Within HSEsol, boron on the germanium site in SnGeSiN₄ (No. 11) (16.7% B) is found to have a calculated width of the largest electronic gap close to EF of 1.789 eV, a calculated HOMO-LUMO gap of 1.035 eV, a total spin moment ms of the cell of 1 μB and a maximum site-projected spin moment of 0.464 μB.

Iron on the manganese site in manganese titanate-II (1 in 8) was studied in DFT (PBEsol), where its calculated width of the largest electronic gap close to EF equals 0.230 eV and its calculated HOMO-LUMO gap equals 0.230 eV.